{"formula": "AlN", "case": "(Hf_{Al} + H_{i}) complex, charge -1, spin 1/2, about C1 symmetry, nucleus: N with 4 Al at 1.86 to 1.91 Å, 3.62 Å from the atom with the most spin", "xc": "HSE06 hybrid DFT", "principal component of A(¹⁴N) with the smallest absolute value [MHz]": 24.4, "nitrogen-14 hyperfine interaction tensor eigenvalue with the middle absolute value [MHz]": 24.5, "largest-magnitude principal value of the ¹⁴N hyperfine tensor [MHz]": 29.8, "core spin-polarisation contribution to the ¹⁴N Fermi contact term [MHz]": -1.19}